Simulation summary

orthorhombic Al$_2$GaAs$_3$ (Cmc2$_1$); r2SCAN meta-GGA; hole mass (harmonic mean over directions) 0.267 m_e